{"formula": "LiCl", "case": "slab cut parallel to the (110) plane, thickness of about 12 Å, with substitution of the outermost Li by Cu", "xc": "r²SCAN", "valence band maximum below the vacuum level [eV]": 6.79}
{"formula": "chalcopyrite GaAlAs2", "case": "(110) slab, 18.0-Å-thick slab", "xc": "HSE", "valence band maximum below the vacuum level [eV]": 5.57}